MoW3O12 in Pmm2, No. 25 by DFT-PBEsol -> longest O–X distance (X = first-shell neighbor) 1.901 Å